| Crystal | Space group | Case | Method | Remark | Result |
|---|---|---|---|---|---|
| the aqueous cleavage of the Zr-O bond of Zr(OH)3-OZr(OH)3 (a cluster model of ZrO2) by HF | - | 3 further explicit waters, etchant at 1 mol/L, a path on which the metal first binds the new group | PBE0-D3(BJ)/SMD//B3LYP-D4 | this method missed its lab check; the metal has fewer neighbors than in many solids, so may react far more easily than its film; the metal may hold too few waters; ωB97M-V's barriers on metals are below measured ones; forms with a further bridge, which can be much lower, were left out | Gibbs free energy of activation ΔG‡ at 25 °C for the greatest climb from the reactants or any previously reached minimum 45.0 kJ mol⁻¹; log10(k_Eyring/s⁻¹) per bond at 25 °C with 1 mol/L etchant 4.9 |
| amorphous In-Ga-Zn-O (In:Ga:Zn = 10:1:1) | - | O atom (bonded to 3 In and 1 Zn at 1.98 to 2.32 Å), no defects, quench #3 | r2SCAN with semicore states | such values missed their lab check; a learned potential made the glass | electric quadrupole coupling constant C_Q of the O-17 nucleus -2.79 MHz |
| aqueous cleavage of the Si-Si bond of Si(OSiH3)3-SiH3 (a cluster model of silicon under its native oxide) by water | - | associative route in pure H₂O, 3 explicit waters in addition to the reactants | ωB97M-V/C-PCM//B3LYP-D4 | this method missed its lab check | relative Gibbs energy of the pre-reactive complex (25 °C, separated reactants as zero) 38.7 kJ mol⁻¹; G_rel of the 1st TS (Si–O formation with 2-fold H transfer, 25 °C, separated reactants as reference) 106.4 kJ mol⁻¹; ΔG of the first intermediate (adduct) vs. separated reactants at 25 °C 91.7 kJ mol⁻¹; relative free energy of the second transition structure (H transfer) at 25 °C, with the sum of the isolated reactants set to zero 90.9 kJ mol⁻¹; ΔG of the second intermediate vs. separated reactants (adduct, 25 °C) 79.9 kJ mol⁻¹; Gibbs energy of the third transition state relative to the separated reactants (Si-Si breaks and H transfer, 25 °C) 122.9 kJ/mol |
| Si-terminated hexagonal MoSi2(10-11) covered with atomic oxygen | - | supercell area of 1.07 nm² | RPBE//rev-vdW-DF2 | not checked against measurements; the surface itself rearranges; may be far too high, as forms that rebuild the surface were set aside | average formation energy per adsorbed species at 23.4 per square nanometre, relative to O2 in the gas phase -2.98 eV |
| dielectric stack of HfO2 on nitrided SiO2 on the (001) surface of silicon | - | mean line of the regular O atoms inside the amorphous HfO2 in a stack | r2SCAN ΔSCF on HSE06 geometries | one small model of the interface; includes this model's interface dipole | O 1s CLS (ref. mean BE inside a-SiO2 on the upper channel surface) -1.21 eV |
| single interstitial Ta atom in a-MoN | - | initially placed in the largest voids and relaxed, averaged over sites | DFT (r2SCAN) | this method missed its lab check; a learned potential made the glass; some hops end in hardly any well; other atoms move most in some hops; single hops understate the barrier to diffusion | minimum single-hop barrier 1.85 eV; solution energy at the transition state of the lowest-barrier hop (bulk Ta reference) 0.45 eV |
| polar orthorhombic HfO2 | No. 29 | V_Hf, charge -3, spin 1/2, about C1 symmetry, nucleus: Hf with 7 O at 2.02 to 2.24 Å, 2.11 Å from the atom with the most spin | PBEsol on HSE06 geometries | this charge is never the stable one; the electron may be partly the host's own; the isotropic part lacks core polarization | ¹⁷⁷Hf isotropic hyperfine parameter a_iso -16.7 MHz; ¹⁷⁷Hf anisotropic hyperfine parameter b (A∥ = a + 2b) 1.43 MHz |
| lithium–carbon neutral-atom pair in isolation | - | lowest electronic state found, positive when C carries the partial positive charge | scalar-relativistic r2SCAN | - | electric dipole moment μ(r = 0.25 Å) -1.26 D; electric dipole moment μ(r = 0.3 Å) -1.55 D; electric dipole moment μ(r = 0.35 Å) -1.83 D; electric dipole moment μ(r = 0.4 Å) -2.10 D; electric dipole moment μ(r = 0.45 Å) -2.36 D; electric dipole moment μ(r = 0.5 Å) -2.60 D |